Calculated properties

* wolframite TaInO$_4$ (space group P2/c, #13), Pt at the Ta position, 25% Pt doping: LDA cell spin magnetic moment 1 Bohr magnetons, maximum site-projected spin moment 0.331 Bohr magnetons
* Na2CdTiO4 (space group I-4), P substituting for O, 1 in 16: PBEsol+U cell spin magnetic moment 1 Bohr magnetons, maximum site-projected spin moment 0.729 Bohr magnetons
* V$_3$Ti$_3$C$_5$N (space group P4/mmm, #123), neutral vanadium vacancy (next to 6 C), 48-site supercell: PBEsol (remark: doubtful) cell spin magnetic moment 0.448 Bohr magnetons
* hexagonal BaTiO3 (space group P63/mmc), As substituting for O (site 1 of 2), 1 in 18: PBEsol (remark: doubtful) cell spin magnetic moment 0.271 Bohr magnetons, maximum site-projected spin moment 0.111 Bohr magnetons